4H-SiC (P63mc), P replacing C adjacent to a native C interstitial (P_{C}–C_{i}), quasi-cubic (k) C site, total magnetic moment 0 μB for q = +3 and 1 μB for q = +2, metastable configuration for q = +3; r2SCAN + one-dimensional multiphonon theory with HSE06 coupling (remark: it has rearranged away from the named sites; the pair isn't bound at some charges; the carrier changes its orbital on the way; one vibration describes it poorly; one charge would lose its carrier to a band; from an extrapolated curve; other routes probably dominate; such values missed their lab check badly, and real capture can be far faster); electron capture cross section by direct multiphonon emission at 300 K for the defect in charge state +3 3.7e-22 cm²
monoclinic HfO2 (P21/c), interstitial H adjacent to a native O interstitial (H_{i}–O_{i}), μ_tot(q = +2) = 1 μB, μ_tot(q = +1) = 0 μB, q = +1 in a metastable atomic configuration; DD-r2SCAN + one-dimensional multiphonon theory with HSE06 coupling (remark: the pair isn't bound at some charges; one vibration describes it poorly; one charge is only metastable; the host also self-traps holes; from an extrapolated curve; such values missed their lab check badly, and real capture can be far faster); σ_p(T = 300 K) for direct multiphonon capture of a hole at a defect of charge +1 6.8e-17 cm²
wurtzite GaN (P63mc), As on N's site next to interstitial N, net spin 1 μB at charge +2 and 0 μB at charge +1; HSE06 + one-dimensional multiphonon theory (remark: it has rearranged away from the named sites; one charge is never the lowest (negative U); the pair isn't bound at some charges; other routes probably dominate; depends on where the coupling is taken; such values missed their lab check badly, and real capture can be far faster); electron capture cross section by direct multiphonon emission at 300 K for the defect in charge state +2 2.6e-20 cm²; electron capture cross section by direct multiphonon emission at 150 K for the defect in charge state +2 3.4e-21 cm²; electron capture cross section by direct multiphonon emission at 450 K for the defect in charge state +2 2.2e-19 cm²; direct multiphonon electron capture coefficient at 300 K for the defect in charge state +2 6.7e-13 cm³/s; thermal activation energy of σ_n near 300 K, electron capture at q = +2 0.12 eV
Si, substitutional Au impurity adjacent to a substitutional S impurity (Au_{Si}–S_{Si}), total magnetic moment 1 μB for q = 0 and 0 μB for q = -1; HSE06 + one-dimensional multiphonon theory (remark: such values missed their lab check badly, and real capture can be far faster); electron capture cross section by direct multiphonon emission at 300 K for the defect in charge state 0 3.6e-15 cm²; electron capture cross section by direct multiphonon emission at 150 K for the defect in charge state 0 6.2e-15 cm²; electron capture cross section by direct multiphonon emission at 450 K for the defect in charge state 0 2.5e-15 cm²; direct multiphonon electron capture coefficient at 300 K for the defect in charge state 0 7.4e-08 cm³/s; thermal activation energy of σ_n near 300 K, electron capture at q = 0 -0.02 eV
bixbyite In2O3 (Ia-3), Au replacing In (Au_{In}), In site with 6 O ligands, mean bond length 2.18 Å, net spin moment 0 μB when the charge is +2 and 1 μB when it is +1; r2SCAN + one-dimensional multiphonon theory with HSE06 coupling (remark: one charge is never the lowest (negative U); the host also self-traps holes; other routes probably dominate; the repulsion is overstated; such values missed their lab check badly, and real capture can be far faster); σ_p(T = 300 K) for direct multiphonon capture of a hole at a defect of charge +1 7.9e-22 cm²